{"compound": "α-LiAlO2", "space_group": "R-3m", "system": "(11-20) surface, 5.6 Å film", "method": "DFT (PBEsol)", "surface energy [J/m2]": 2.1}
{"compound": "h-MgO (11-20) surface", "space_group": "No. 194", "system": "t_film = 5.2 Å", "method": "MACE-MPA-0 (machine-learned potential)", "surface energy [J/m2]": 1.1, "measured": "MgO (phase not stated): surface energy 1.2 J/m² (single crystal, 77 K, approximate mean effective surface energy to initiate cleavage, pre-cracked and tested at -196 C, double-cantilever beam cleavage)"}
{"compound": "rhombohedral RuCuAl4", "space_group": "No. 166", "method": "DFT (PBEsol)", "formation energy [eV/atom]": -0.2}
{"compound": "tetragonal HfZrSi2O8", "space_group": "No. 119", "system": "Ga at the Si position (site 2 of 2), on 1 of 6 sublattice sites", "method": "DFT (PBEsol)", "lattice constant a [Å]": 6.609, "lattice constant c [Å]": 6.064, "mean distance from the doped site to its 4 nearest neighbours [Å]": 1.797, "change in volume per atom [%]": 1.921}
{"compound": "cubic LiPd2Sb", "space_group": "No. 225", "method": "DFT (r2SCAN)", "density of states within about 0.2 eV of the Fermi level [states/eV per atom]": 0.392, "mean Fermi velocity [10⁵ m/s]": 8.397}
{"compound": "PtCoOSe", "space_group": "R3m", "system": "(11-20) surface, 9.2 Å film", "method": "DFT (PBE)", "density of states within about 0.2 eV of the Fermi level [states/eV per atom]": 0.850}
{"compound": "AlN", "space_group": "Fm-3m", "system": "(001) surface, 22.2 Å film", "method": "PBE+D4", "electron affinity [eV]": 1.2, "measured": "AlN (wurtzite, P63mc): electron affinity 1.9 eV (298 K)"}
{"compound": "orthorhombic Hg2SiO4", "space_group": "No. 70", "method": "LAK", "theoretical smallest direct gap [eV]": 1.947}